{"compound": "C", "space_group": "Fd-3m", "system": "Na on C's site, charge -1, spin 1, about C2v symmetry, nucleus: C with 4 C at 1.47 to 1.55 Å, 1.47 Å from the atom with the most spin, mean of 6 alike", "method": "r2SCAN on HSE06 geometries", "remark": "in a test radical the isotropic part was over 25% off the all-electron value", "¹³C isotropic hyperfine parameter a_iso [MHz]": -11.1, "axial component b of the carbon-13 hyperfine tensor (A∥ = a + 2b) [MHz]": -0.55}